Computed values

When the reaction AlMe2(OiPr) → C5H12AlO* + H* (by C-H scission; AlMe2(OiPr) = isopropoxodimethylaluminium) on clean (0001) facet of Ru (cell footprint 1.01 nm²) is calculated with optB88-vdW//r2SCAN+rVV10 (remark: not checked against measurements), the reaction energy before product desorption, relative to the separated reactants is -2.81 eV.
When the reaction Mo((CH3)3CN)2* → Mo(CH3C(CH2)(CH3)N)((CH3)3CN)* + H* on Mo(111) is calculated with rev-vdW-DF2 (remark: this method puts whole depositions too far uphill), the energy of reaction with all species adsorbed separately is -0.08 eV.